Computed values

TaPd6Bi (P4/mmm), neutral Pd vacancy (next to 8 Pd and 4 Ta), 32-atom cell, from the pure elements
functional: DFT-HSE06
remark: doubtful: it includes the strain energy of another functional's geometry
energy of formation: 2.08 eV

P₂Sb₁₂Se₁₄Te₇ (R3, no. 146), well-separated dopants
functional: HSE06+D3(BJ)
calculated maximum gap around the Fermi energy: 0.638 eV
calculated energy gap between occupied and unoccupied states: 0.638 eV

barium tin telluride (BaSn₂Te₃) (P-1, no. 2), (010) surface plane, film thickness 20.9 Å
functional: DFT-PBEsol
⟨d_NN⟩: 3.069 angstrom
slab thickness between the outermost nuclei: 19.34 angstrom
minimum atomic pair distance r_min: 2.759 angstrom

TaPd₂ intermetallic (I4/mmm, no. 139), (001) surface plane, film thickness 12.5 Å
functional: DFT-PBEsol
E_surf: 2.32 J m⁻²

GaGeInTe₃ (P3m1, no. 156), neutral tellurium self-interstitial (Teᵢ), supercell of 24 atoms
functional: DFT (LDA)
density of states within about 0.4 eV of the Fermi energy: 0.361 states/eV per atom

titanium vanadium oxide (TiVO₄) (C222₁, no. 20), (110) surface plane, film thickness 9.2 Å
functional: WC
E_vac − E_F: 4.95 eV

Pt₅SSe₇Te₂ (P1, no. 1), middle dopant pair
functional: HSE06+D3(BJ)
density of states within about 0.4 eV of the Fermi energy: 0.166 states/eV per atom

thortveitite-type Ge₂In₂O₇ (C2/m, no. 12), ruthenium substituting for indium (Ru(In)), site fraction 1/6
functional: DFT-r2SCAN
a-axis lattice constant: 6.660 angstrom
cell parameter along the b axis: 8.784 angstrom
c-axis length: 4.907 angstrom
⟨d_NN⟩ (dopant site, 6-fold coordination): 2.065 angstrom
lattice volume change on a per-atom basis: -1.657 %

Al₃Ga₅Se₅Te₃ (P3m1, no. 156), phosphorus substituting for selenium (P(Se)) (site 5 of 5), site fraction 1/15
functional: r2SCAN+D3(BJ)
ΔE_sub: 1.52 eV

In2GaN3 (P31m)
functional: DFT-HSE06
calculated maximum gap around the Fermi energy: 1.210 eV
calculated energy gap between occupied and unoccupied states: 1.210 eV

HRbS(010) (P2₁/m, no. 11), film thickness 20.2 Å
functional: DFT-HSE06
slab thickness between the outermost nuclei: 19.14 angstrom
minimum atomic pair distance r_min: 1.343 angstrom

NbRhAu intermetallic (I4mm, no. 107), (100) surface plane, film thickness 8.4 Å
functional: PET-MAD-S 1.6 (machine-learned potential)
E_surf: 2.42 J m⁻²

rubidium sodium arsenide (Rb₂NaAs) (P6₃/mmc, no. 194)
functional: DD-RSH-CAM
calculated maximum gap around the Fermi energy: 0.912 eV
calculated energy gap between occupied and unoccupied states: 0.912 eV

As₃In₄K₄P (P1, no. 1)
functional: DFT-HSE06
remark: doubtful
CBM effective mass: 0.20 m0

WRu₅ intermetallic (P-62m, no. 189), (10-10) surface plane, film thickness 16.3 Å
functional: DFT-r2SCAN
E_vac − E_F: 4.45 eV

Ti₃W₃Al₂ intermetallic (R32, no. 155)
functional: EAM (force field)
minimum optical phonon frequency ω_min at the Γ point (imaginary modes negative): 106.2 1/cm

NbNiSn (P63/mmc)
functional: DFT-PBEsol
density of states within about 0.4 eV of the Fermi energy: 0.861 states/eV per atom

titanium chloride (TiCl₂), vanadium substituting for titanium in a sheet, site fraction 1/12
functional: DFT-r2SCAN
calculated maximum gap around the Fermi energy: 0.493 eV
calculated energy gap between occupied and unoccupied states: 0.185 eV

La2PdZnAs2O2 (P-4m2), Se substituting for As, 1 in 8
functional: r2SCAN+rVV10+SOC
ΔE_sub: -1.00 eV

Y2PtAg (P4/mmm), neutral Ag-on-Pt antisite, 32-atom cell
functional: DFT-r2SCAN
density of states within about 0.4 eV of the Fermi energy: 0.634 states/eV per atom

wolframite-type O₄ScTa, chromium substituting for scandium (Cr(Sc)), site fraction 1/4
functional: DFT-HSE06
ΔE_sub: 3.98 eV

Ta₄WCr intermetallic (P4/mmm, no. 123), neutral chromium vacancy (V(Cr)), supercell of 24 atoms
functional: DFT-HSE06
density of states within about 0.4 eV of the Fermi energy: 0.787 states/eV per atom

BrIPb(110) (Pnma, no. 62), film thickness 10.0 Å
functional: DFT-HSE06
CBM depth below vacuum: 3.17 eV

Cs2IrCl4I2 (I4/mmm)
functional: MACE-MPA-0 (machine-learned potential)
remark: doubtful: it relaxed to a cell whose proportions differ from the given one's by over 8%
C44: 4.91 GPa
highest zone-center phonon frequency of the computed cell: 287.2 1/cm
Poisson's ratio ν_H in the Hill approximation: 0.281
longitudinal sound velocity v_l (polycrystalline): 1.920 km s⁻¹
transverse sound velocity v_t of the polycrystalline aggregate: 1.060 km s⁻¹
Debye temperature Θ_D from the average sound velocity: 105.2 K

Pd3Cu5 (Cmmm), neutral Pd vacancy (next to 8 Cu and 4 Pd), 32-atom cell, Cu-rich
functional: DFT-r2SCAN
energy of formation: 1.14 eV

Be₂CdSSe₂ (Cc, no. 9)
functional: PBEsol+D3
calculated energy gap: 2.38 eV

titanium zinc antimonide (Ti₈ZnSb₂) (C2/m, no. 12)
functional: HSE12
density of states within about 0.4 eV of the Fermi energy: 0.602 states/eV per atom

TiIrCuAl (F-43m), (110) surface, 10.7 Å film
functional: vdW-DF-cx
density of states within about 0.2 eV of the Fermi energy: 0.683 states/eV per atom

CdClI (P2₁/m, no. 11), isolated sheet, 1L
functional: HISS
calculated energy gap: 4.37 eV

WCoPt₂ intermetallic (I4/mmm, no. 139), (100) surface plane, film thickness 5.7 Å
functional: BEEF-vdW
remark: doubtful
density of states within about 0.2 eV of the Fermi energy: 1.025 states/eV per atom
spin polarization near E_F: -27.75 %

cesium ytterbium iodide (CsYbI₃) (Pnma, no. 62), (001) surface plane, film thickness 8.3 Å
functional: DFT-HSE06
remark: doubtful: it includes the strain energy of another functional's geometry
E_surf: 0.15 J m⁻²

Ta₂VFe intermetallic (P4/mmm, no. 123)
functional: PBEsol+SOC
magnetic moment: 0.05 μB/atom